Simulation summary

r²SCAN+rVV10 run on β-Si₃N₄ (0001) slab, Si-H coverage 6.0 nm⁻² and NH coverage 6.0 nm⁻², etch step (*N)2(*NH)SiH + HF(g) + H2O(g) → (*N)2SiHF···*NH2 + H2O(g) (HF adding across the Si-N back bond (to *NH), with H2O as the proton's relay), 1.50 nm² surface cell finished: r(Si–F) (newly formed bond, product) = 1.68 Å, r(N–H) (newly formed bond, product) = 1.02 Å